Calculated properties

near-interface O vacancy in GeO2/Ge(001), in a-GeO2 2.7 Å from interface 1, at a site bound to 2 Ge, Fermi energy at the Ge valence-band edge, against the isolated O2 molecule by HSE06 (remark: one site in one model; includes a wider rearrangement of the stack; the carrier is trapped on other atoms nearby; its rebonding leaves an atom further out short of a bond; a charge may be bound only by the small cell; not checked against measurements) => formation energy (q = -1) 4.53 eV
α-AlF3 (01-12) surface with one additional AlF3 unit on it, reaction Al(dmae)2* + F* + Hdmae(g) → Al(dmae)3* + HF(g) (dmae = 2-dimethylaminoethoxide) at the added Al atom (originally bonded to 5 F), A = 1.92 nm² per surface cell by rev-vdW-DF2//r²SCAN+rVV10 (remark: not checked against measurements) => ΔE_rxn for the ligand-uptake step -0.20 eV
MgF2(110), reaction Mg(PEt3)* + 2 F* → Mg vacancy + MgF2(PEt3)(g) at a top Mg atom (originally bonded to 5 F), 1.58 nm² cell by rev-vdW-DF2//r²SCAN+rVV10 (remark: not checked against measurements) => ΔE_des of the etch product 5.72 eV
O dangling bond (backed by three Hf) with Cl in place of the O near the interface of amorphous HfO2 on monolayer MoS2, 1.5 angstroms inside the HfO2 (amorphous) from interface 2 by r²SCAN+rVV10 (remark: one site in one model; shallow levels aren't counted) => equilibrium defect charge for any Fermi-level position within the band gap of monolayer MoS2 0.00 e
molybdenite (moly disulfide) (P6_3/mmc), Mo monovacancy next to a Cl atom occupying a S lattice site, 2H polytype, at the measured lattice, charge -3, atom: Cl with 2 Mo at 2.45 to 2.46 Å and 5 S at 3.08 to 3.17 Å, part of the defect by PBEsol ΔSCF on r²SCAN geometries (remark: such values missed their lab check, which had only other elements) => Cl 2p core-level binding energy shift relative to substitutional Cl on the S site in charge state +1 -2.81 eV
α-Al2O3(0001) (hydroxylated, bridging OH: 15.3 nm⁻²), band of the symmetric C-H stretch of CH3 bonded to O (2 modes per cell) at the reacting site after the step O-H* + SiPh(OMe)3 → O-SiPh(OMe)2* + MeOH, A_cell = 1.4 nm² by PBEsol (remark: the product may have lower forms) => average bond length for the stretching mode 1.105 Å
gaseous NbCl5(SMe2), name: pentachloro(dimethyl sulfide)niobium by ωB97M-V//ωB97X-D3(BJ) => Nb 4d weight in the excess-electron MO of the relaxed anion 68 %, Cl 3p weight in the excess-electron MO of the relaxed anion 26 %, excess-electron MO fraction outside the free atoms' occupied AO shells (optimized anion) 5 %, root-mean-square orbital radius r_rms of the excess electron (relaxed anion) 1.7 Å
CH2CH on Si/Ti-terminated Ti5Si3(0001) by rev-vdW-DF2 (remark: the program warned about an electronic state; some starts fell apart, so it may be short-lived) => q_Bader(ads) -1.32 e, work function shift on adsorption at 1 adsorbate per 1.44 nm² -0.27 eV, maximum harmonic vibrational wavenumber of the adsorbate 2961 cm-1
Ir(111) slab with a p(2×2) array of O adatoms in threefold fcc positions (¼ monolayer), Si atom (in C2H7NSi; bonded to H and N, and to O and Ir of the surface) of reacted SiH3(NMe2) (split into C2H7NSi (on Ir and O), H (on Ir) and OH (with O from the slab, with no bond to the surface)), at a coverage of 0.98/nm² by PBEsol ΔSCF on r²SCAN+rVV10 geometries (remark: not checked against measurements; other products may be lower) => core-level Si 2p3/2 binding-energy shift (relative to Si bonded to 3 H and N in gaseous SiH3(NMe2), after adding the adsorbate-free surface's work function) -0.69 eV
bare monoclinic HfO2(-111), surface Hf atom (bonded to 6 O, and to Cl of the adsorbate; 1.1 Å below the adsorbate-free surface's top heavy atom; one of 2 alike) beside intact adsorbed AlCl3, coverage 0.76 per nm² by HSE06 ΔSCF on r²SCAN+rVV10 geometries (remark: its lab check passed, but had no case like this; its calibration, in a metal, may not carry over; less sure for a transition metal in a compound) => E_B(Hf 4f7/2) (adsorbate-free surface E_vac = 0, calibrated to one experimental line) 21.76 eV
Si(111) (top Si atoms each bonded to one OH) after replacing 5.2 OH/nm² with Cl, removal of one surface atom as SiCl4(g), A = 1.15 nm² per surface cell by HSE06//r²SCAN+rVV10 (remark: not checked against measurements; an upper bound) => energy cost of removal at the easiest site found, with any ligands abstracted from the surface 6.13 eV
InGaZnO4 (amorphous), O atom (bonded to 2 In and 1 Ga; to 3 In and 1 Ga without the defect; 1.75 Å from the defect) at an O vacancy (charge +2; the missing O was bonded to 3 In; nearest metals In at 2.1 Å, In at 2.2 Å, In at 2.4 Å, Ga at 3.2 Å and In at 3.3 Å) by r2SCAN (remark: not checked against measurements; a learned potential made the glass; without the cell's charged background, about 0.2 eV higher per unit of positive charge; with the core hole its sign may differ) => O 1s BE shift (initial state only) vs. mean O BE of the defect-free film 0.20 eV, initial-state oxygen 1s core-electron binding energy minus that of the same atom without the defect 0.13 eV
second transition state in the aqueous cleavage of the Si-O bond of Si(OH)3-OB(OH)2 (a cluster model of borosilicate glass) by HF with H3PO4, 3 further explicit waters, etchant at 1 mol/L, its parts already together, associative path; at this point: H transfer by ωB97M-V/SMD//B3LYP-D4 => Wiberg bond index of the Si–O bond to the leaving group 0.54, IAO partial charge of the central Si 1.94 e, IAO partial charge of the leaving oxygen atom -0.88 e
CH3CHCH2 adsorbed on Al-terminated Ni2Al3(10-11) by rev-vdW-DF2 => nearest surface Al distance from adsorbate C 2.02 Å, longest carbon-hydrogen bond length in the adsorbate 1.11 Å, maximum C–C bond distance in the adsorbate 1.54 Å
MgAl2O4 spinel (Fd-3m), Ti on Mg's site by DD-RSH-CAM (remark: this method missed its lab check on levels) => emission linewidth at 300 K for electron capture by the +2 charge state 0.98 eV
Si0.5Ge0.5(100)-2×1 with 1 ML of H (one on every dimer atom), reacted GaCl3 (inserted into a surface Ge-Si bond), at a coverage of 0.82/nm² by r²SCAN on r²SCAN+rVV10 geometries (remark: one random arrangement of the alloy; other products may be lower) => vacuum level with the adsorbate relative to that of the adsorbate-free surface 0.91 eV
amorphous Ga-Zn oxide (Ga:Zn = 1:2), O atom (bonded to 2 Ga and 1 Zn; 3.85 Å from the defect) at an O vacancy with one H 2.6 Å away (charge -1; as H on metal; the missing O was bonded to 4 Zn; the metals nearest to the vacant site are Zn at 1.5 Å, Zn at 1.6 Å, Zn at 1.8 Å, Zn at 2.1 Å and Zn at 3.5 Å) by LAK on r²SCAN geometries (remark: such values missed their lab check; a learned potential made the glass; metals trap two of the electrons, and in HSE06 such forms are almost never as stable as charge +1) => nuclear quadrupole coupling constant C_Q of ¹⁷O 4.77 MHz
zinc-blende InP (F-43m), interstitial In, in its lowest form at each charge by DD-r²SCAN => diagonal component of the isotropic elastic dipole tensor, P_11 = P_22 = P_33 (charge state +2, E_F at VBM, positive for lattice expansion) 14.0 eV
CH3NC(CH3)NCH2* + O* → CH3NC(CH3)NCH* + OH* on Cu(111) by harmonic transition-state theory on RPBE//rev-vdW-DF2 => lg(k_f/s⁻¹) at 200 °C, site-normalised, unit coverages 6.6, lg(k_f/s⁻¹) at 300 °C, site-normalised, unit coverages 7.8, lg(k_f/s⁻¹) at 400 °C, site-normalised, unit coverages 8.7, 300 °C reverse rate constant per site at unit coverages, log10(k/s⁻¹) 7.0
bare Au(111) surface, ordered monolayer of the carboxylic acid C13H23F3O2 (R-COOH → RCOO* + ½ H2, R = 12,12,12-trifluorododecyl), 1-molecule cell, 4.58 molecules/nm² by optB88-vdW on rev-vdW-DF2 geometries (remark: not checked against measurements; without the herringbone reconstruction) => per-molecule reaction energy ΔE_r (from the uncoated surface and gaseous reactant, ΔE_r < 0 favorable) -1.25 eV
GaP (gallium monophosphide), Cr atom occupying a Ga lattice site, ground-state configuration in each charge state by HSE06 (remark: not checked against measurements) => V_rel (q = 0) 0.6 Å3, lowest (most negative or least positive) strain derivative of the formation energy among defect orientations, (001) biaxial tension, q = 0 -42 meV/%, (dE_f/dε_∥)_max over orientations, (001) biaxial strain, tension positive, q = 0 15 meV/%, minimum ∂E_form/∂ε over orientations, uniaxial tension along [110] with lateral relaxation, charge state 0 -56 meV/%, rate of change of the formation energy with uniaxial-stress tensile strain along [110], q = 0, highest value over orientations 15 meV/%
reactant complex of the gas-phase protolysis MoHCp(CO)3 + HCOOH → Mo(HCOO)Cp(CO)3 + H2, 2S+1 = 1 by ωB97X-D3(BJ) => ΔS with respect to the free reactants at 298 K and 1 bar -142.2 J/(mol K), net Hirshfeld charge on the first reactant moiety 0.03 e
quartz-type germanium(IV) oxide, Y atom occupying a Ge lattice site, total magnetic moment 1 μB for q = +2 and 2 μB for q = +1 by DD-r²SCAN (remark: it has rearranged away from the named sites; the same atoms are lower as another defect; the spin is unsure; may be a broken-symmetry spin state) => offset ΔQ of the potential energy curve minima for charge states +2 and +1 3.25 amu^½ Å, largest atom displacement on changing charge state, +2/+1 0.27 Å
alpha-beryllium monoxide, B atom occupying a Be lattice site next to a B atom occupying a Be lattice site, C1 geometry, q = 0 by HSE06 at r²SCAN's lattice => length of the shortest B–O bond at the defect center 1.405 Å, average B–O bond length (2 bonds) for the defect B atom farther from its nearest O 1.505 Å